DFT results

When L12 Pt3Cu in Pm-3m is calculated with hybrid DFT (HSE06) (remark: doubtful), the density of states within about 0.4 eV of the Fermi level is 0.547 states/eV per atom.